DFT results

r2SCAN+rVV10 run on hexagonal wurtzite Ga0.67Sc0.33N(0001) slab between the N-terminated (111) surfaces of two HfN electrodes shorted together, idealized single-domain stack with sharp interfaces, film of 8 cation planes with minority cations ordered in zigzag chains, its in-plane lattice imposed on HfN (NaCl prototype) (remark: not checked against measurements; an electrode reconstructed) finished: out-of-plane zero-field polarization of the structure in the film's middle (counted from the layered hexagonal structure) = 108.3 μC/cm², electric displacement field in the film's middle = 103.4 μC/cm², out-of-plane strain in the film's middle (relative to the bulk at the same in-plane lattice) = -0.4 %
r2SCAN+rVV10 run on α-cristobalite SiO2(101) surface with 4.9 single silanol groups/nm², reaction Ta-O-H* + TiCl4 → Ta-O-TiCl3* + HCl (next cycle's ligand exchange; following O-H* + TaCl5 → O-TaCl4* + HCl and then O-TaCl4* + H2O → O-TaCl3(OH)* + HCl and then O-TaCl3(OH)* + H2O → O-TaCl2(OH)2* + HCl and then O-TaCl2(OH)2* + H2O → O-TaCl(OH)3* + HCl and then O-TaCl(OH)3* + H2O → O-Ta(OH)4* + HCl; the grafted Ta is bonded to one O and one OH of the surface), lateral cell size 1.63 nm² finished: highest occupied level of the slab (after the step, with any gaseous product gone, relative to vacuum) = -7.70 eV, lowest unoccupied level of the slab (after the step, with any gaseous product gone, relative to vacuum) = -4.11 eV, change in the cell's outward dipole (after the step, with any gaseous product gone, from the surface before the step) = -0.25 e Å
RPBE//rev-vdW-DF2 run on reaction Rh(acac)(cod)(g) + 67/6 O3(g) → Rh(s) + 13 CO2(g) + 19/2 H2O(g), acac: acetylacetonate, cod: 1,5-cyclooctadiene (remark: this method missed its lab check, putting depositions too far uphill) finished: electronic reaction energy = -85.03 eV, reaction free energy with each gas at 1 bar (200 °C) = -91.79 eV, reaction free energy with each gas at 1 bar (300 °C) = -93.27 eV, reaction free energy with each gas at 1 bar (400 °C) = -94.74 eV
RPBE run on iron in Im-3m, shear plane (112), shear direction [11-1], remaining stresses zero (remark: functionals differ widely for this metal) finished: true shear stress (at 21% shear strain) = 11.1 GPa
ωB97M-V without VV10//ωB97X-D3(BJ) run on gaseous V(SiMe3)Cl3, name: trichloro(trimethylsilyl)vanadium finished: dipole moment = 2.39 D
r2SCAN+rVV10 run on AlN(10-10), with one NH2 on each top Al and one H on each top N, band of the symmetric N-H stretch of weakly hydrogen-bonded NH2 bonded to Al (2 modes per cell) at the reacting site before the step N-H* + SiMe3(NMe2) → N-SiMe3* + HNMe2, 0.9 nm² cell (remark: not checked against measurements) finished: infrared intensity (per cell, field normal to the surface) = 0.3 km/mol
HSE06 run on HZO in Pc, complex of La substituting for Hf and Ta substituting for Hf, polar orthorhombic phase, Hf and Zr in alternate (001) planes, charge -1, spin 1/2, about C1 symmetry, nucleus: Zr with 7 O at 2.04 to 2.26 Å, 3.45 Å from the atom with the most spin (remark: hardly checked against measurements for such a metal; the isotropic part is numerically unsure by about 3 MHz; the isotropic part lacks core polarization) finished: principal ⁹¹Zr hyperfine value (smallest in size) = -7.49 MHz, principal ⁹¹Zr hyperfine value (middle in size) = -7.81 MHz, principal ⁹¹Zr hyperfine value (largest in size) = -9.01 MHz
RPBE on r2SCAN geometries run on Nb4N3 in I4/mmm, Na interstitial (remark: not checked against measurements) finished: solution energy (against bulk Na) = 7.52 eV
r2SCAN ΔSCF on r2SCAN+rVV10 geometries run on clean (0001)-oriented α-Al2O3 surface, surface Al atom (bonded to 3 O, and to O of the adsorbate; 0.3 Å above the adsorbate-free surface's top heavy atom) beside intact adsorbed WOCl4, surface coverage 0.73 nm⁻² (remark: its lab check passed, but had no case like this; partly dissociated, with a bond stretched by over 18%; at best metastable, as a reacted form is lower; a bond of the surface opens) finished: core-level Al 2p3/2 binding-energy shift (relative to the substrate's own line) = 0.09 eV, initial-state part of the Al 2p3/2 shift (relative to the substrate's own line) = -0.19 eV, final-state (screening) part of the Al 2p3/2 shift (relative to the substrate's own line) = 0.28 eV
HSE06 on r2SCAN geometries run on amorphous mixed oxide of indium, gallium and zinc in the atomic proportions 3:1:1, O atom (bonded to 1 In, 1 Ga and 1 Zn at 1.81 to 2.08 Å), pristine, quenched model 6 (remark: such values missed their lab check; a learned potential made the glass) finished: quadrupole coupling C_Q of ¹⁷O = 4.85 MHz
DD-PBE0 on HSE06 geometries run on cubic Y2O3 in Ia-3, Hf on Y's site next to interstitial H, charge -1, spin 1/2, on the Y site with 6 O at a mean 2.28 Å, about C1 symmetry, nucleus: Hf with 6 O at 2.06 to 2.14 Å, part of the defect, 3.52 Å from the atom with the most spin (remark: hardly checked against measurements for such a metal; the isotropic part lacks core polarization) finished: isotropic ¹⁷⁷Hf hyperfine coupling a = 13.1 MHz, axial ¹⁷⁷Hf hyperfine coupling b (A∥ = a + 2b) = 0.21 MHz
r2SCAN run on Ti-substituted Pbca HfO2 (antipolar orthorhombic), Ti/(all cations) = 12.5%, coherent with the (001) plane of the polar phase at -2% biaxial strain, in its own most stable orientation, one SQS supercell (Hf28Ti4O64) (remark: not checked against measurements) finished: energy relative to the polar Pca21 film = -28.7 meV per formula unit